Within a dielectric-dependent hybrid + spin-orbit coupling, SrSnO3/Sr0.5Pb0.5ZrO3 on SrSnO3(001) is found to have a VBM of the first layer relative to the second layer of -1.504 eV, a calculated band gap Eg of the first layer of 4.281 eV and a calculated band gap Eg of the second layer of 4.153 eV.
the HfSe₃(001)/MgGeN₂(010) interface was studied in r2SCAN+rVV10, where its work of separation W_sep equals 0.39 J/m^2, its minimum distance across the interface d_min equals 2.90 angstrom and its dipole potential step across the interface equals -0.29 eV.
Within r2SCAN+rVV10, bilayer MgIn₂Se₄ is found to have an out-of-plane interlayer stiffness of 39.8 GPa/nm, a shear-mode force constant per unit area of 9.6 GPa/nm and a vertical distance between the layers' facing surface atoms of 3.142 angstrom.
Zr3In on CdSe(0001) was studied in r2SCAN with HSE06 band edges (remark: this method failed its lab check), where its electron Schottky barrier equals -0.58 eV and its hole Schottky barrier equals 1.99 eV.
Within a dielectric-dependent hybrid + spin-orbit coupling, the β-Ga1.75In0.25O3/β-AlGa0.75In0.25O3 heterojunction, (010) orientation, at the in-plane lattice constant of β-AlGa0.75In0.25O3 is found to have a CBM of the second layer relative to the first layer of 0.878 eV, a calculated band gap Eg of the first layer of 4.869 eV and a calculated band gap Eg of the second layer of 5.796 eV.
the rock salt-structured MgO(001)/Ca(001) interface was studied in r2SCAN+rVV10, where its interface spacing equals 2.87 angstrom.
Within r2SCAN with hybrid band edges, the interface between a-Ge₀.₈Mg₀.₂O₁.₈ and 4H-SiC (remark: a learned potential made the glass; this method failed a lab check: barrier for electrons) is found to have a CBM of the insulator relative to the semiconductor of -0.265 eV.
the Ba₂ZnN₂(001)/Se(101̄0) interface was studied in r2SCAN+rVV10, where its work of separation W_sep equals 1.11 J/m^2, its minimum distance across the interface d_min equals 1.85 angstrom and its dipole potential step across the interface equals -2.77 eV.
the AlP(001)/Pt₅Ga₃ interface was studied in DFT (r2SCAN), where its areal energy density of the interface equals 0.30 J/m^2.
Within dielectric-dependent PBE0, the interface between a-LaO₀.₉₁N₀.₃₉ and GaAs (remark: a learned potential made the glass; this method failed its lab check) is found to have a calculated insulator bandgap Eg of 2.798 eV.
Al(111) on a Zr₃GeO₈(101) substrate was studied in r2SCAN+rVV10 with HSE06 band edges (remark: this method failed a lab check: a barrier's change between two metals on one substrate), where its electron Schottky barrier equals 1.05 eV and its hole Schottky barrier equals 4.67 eV.
a PtS₂(0001)/CaAgP(0001) stack was studied in r2SCAN+rVV10 with HSE06 band edges, where its VBM of the film relative to the substrate equals -1.11 eV and its CBM of the film relative to the substrate equals -0.05 eV.